Calculated properties

| Compound | Symmetry | System | Theory | Remark | Result |
|---|---|---|---|---|---|
| orthorhombic Zn2Fe | Cmcm | (001) surface plane, d_slab = 8.4 Å | r2SCAN | - | average nearest-neighbor distance 2.557 Å; film thickness (nucleus to nucleus) 6.789 Å; minimum nearest-neighbour distance 2.441 Å |
| orthorhombic MnCaOS | Cmc21 | (100) surface plane, d_slab = 7.5 Å | HSE06 | not the ground state; doubtful: the cells may differ in a second way, such as a distortion that only some of them made, so their differences needn't come from the stated change | average nearest-neighbor distance 2.160 Å; film thickness (nucleus to nucleus) 7.316 Å; minimum nearest-neighbour distance 1.913 Å |
| ZnKP | - | film with its surfaces parallel to the (11-20) planes, thickness ≈ 8 Å, Na substituted for the outermost K | PBEsol | - | average nearest-neighbor distance 2.523 Å; vertical distance between the top and bottom atoms 6.395 Å; separation between a replacement atom and the closest atom in the rest of the thin film 3.113 Å |
| tetragonal AlAgMg2S4 | I-42m | (100) surface plane, d_slab = 11.3 Å | HSE06 | - | average nearest-neighbor distance 2.304 Å; film thickness (nucleus to nucleus) 11.55 Å; minimum nearest-neighbour distance 2.174 Å |